Formula  Symmetry  Case  Functional  Remark  Theoretical band-gap energy [eV]  experiment
intermetallic CoPt₄Cu₅  P-1  (100) slab, 8.5 Å film  PBEsol+DMFT  -  0.0  -
intermetallic Sc₄ZrZn  P4/mmm  -  HSE  -  0.0  -
CsPbI3  Cmcm  (110) surface, 9.0 Å film  GGA-PBEsol  -  2.4  -
TaS₂ (tantalum sulfide)  Cm  -  vdW-DF-cx  -  0.0  -
intermetallic Au₂CuSn₄  C2/m  -  HSE  -  0.0  -
GdSi  -  (010) film, about 8 Å thick, with La for the outermost Gd  HISS  -  0.0  -
intermetallic MnNi₂Al₃  -  (110) slab, about 8 Å thick, with Ga for the outermost Al  HSE  -  0.0  -
HgGaTeI  P3m1  -  HSEsol  -  1.5  -
Ti3Ta  Imm2  -  HSE  -  0.0  Ti3Ta (phase not stated): band gap 0 eV (a metal, no gap)
intermetallic Mg₅Ag₆Cd  C2/m  -  r²SCAN  -  0.0  -
intermetallic HfZn₃Al₂Ga  C2/m  -  HSE  -  0.0  -
Li2HgSiSe4  I-42m  (100) surface, 11.4 Å film  EV93  -  1.5  -
intermetallic Y₂Zn₂Al  P4/mbm  (100) slab, 6.9 Å film  HSE  -  0.0  -
intermetallic ScZr₈  P6/mmm  (10-10) slab, 14.9 Å film  DFT-LDA  -  0.0  -
intermetallic NiYb  Pnma  -  HSE  -  0.0  -
intermetallic MnGa₃  P4₂/mnm  (100) slab, 9.2 Å film  r²SCAN  -  0.0  -
PdPtGe  I-4m2  (100) surface, 9.9 Å film  r²SCAN+SOC  -  0.0  -
Al  R-3m  (10-10) slab, 10.7 Å film  HISS  -  0.0  bulk Al (Fm-3m): band gap 0 eV (a metal, no gap)
ZrTiSi (zirconium titanium silicide)  I4/mmm  (001) slab, 22.0 Å film  GGA-PBEsol  -  0.0  -
TlGeSbBr6  P312  (11-20) surface, 3.6 Å film  HISS  doubtful: the cells may differ in a second way, such as a distortion that only some of them made, so their differences needn't come from the stated change  3.3  -
VSnSSe₃  Pm  two-dimensional (2D) nanosheet, 1 layer  HSE06+D3(BJ)  doubtful  0.3  -
Cr₂Pt₆B (chromium platinum boride)  Fm-3m  -  GGA-PBEsol  -  0.0  -
intermetallic W₆Ni₇  R-3m  -  r²SCAN  -  0.0  -
Ta₄WC₅ (tantalum tungsten carbide)  -  (100) slab, about 14 Å thick ({211} on the underlying cubic axes), with Nb for the outermost Ta  HISS  -  0.0  -
Au₃InSbBi  P2₁/m  (100) slab, 14.8 Å film  HSE  -  0.0  -
Ba₂CuP₂O₈  C2/m  (001) slab, 6.6 Å film  HSE  not the ground state  3.7  -
intermetallic Hf₂Sn  I4/mcm  (100) slab, 13.6 Å film  DFT-LDA  -  0.0  -
MoRu2Ni2  Fmm2  -  rev-vdW-DF2  -  0.0  -
intermetallic Fe₂NiGa  F-43m  -  r²SCAN  -  0.0  -
Al₂Si₂O₇  -  (010) slab, about 12 Å thick (on the ordered crystal's own axes), with Sc for the outermost Al  HSEsol  -  5.5  -
Bi3SbO2S4  Cm  -  HSE  -  2.0  -
intermetallic Hf₄NiSn  P4/mcc  -  HSE  -  0.0  -